DFT results

We ran DD-PBE0 on HSE06 geometries on In incorporated on the Hf sublattice neighboring Ta incorporated on the Hf sublattice (InHf–TaHf) in monoclinic HfO2 (charge -1, spin 1/2, about C1 symmetry, nucleus: Hf with 7 O at 2.04 to 2.24 Å, 3.41 Å from the atom with the most spin) (remark: hardly checked against measurements for such a metal; the isotropic part lacks core polarization) and found that its A_iso(¹⁷⁷Hf) is 23.8 MHz and its axial part (A∥ − A_iso)/2 of the ¹⁷⁷Hf hyperfine tensor is -0.48 MHz.